Computed values

Calculations on the (100) surface of tetragonal Pb₂TiBeCa (space group P4/nmm, no. 129) (9.0 Å thick film) with r²SCAN yield a magnetization M of 0.00 μB/atom.